First-principles data

Formula  Space group  Case  Method  Result
Pa2Eu2O7  Fd-3m, no. 227  (110) surface  r2SCAN meta-GGA  surface energy per unit area 1.1 J/m^2
SnIn2Mg3Te8  P-4, no. 81  point defect Ag_i  r²SCAN+rVV10  lattice volume expansion due to a single silver interstitial 14.6 Å^3; change in total magnetic moment of the cell on adding one Ag atom 0.00 μB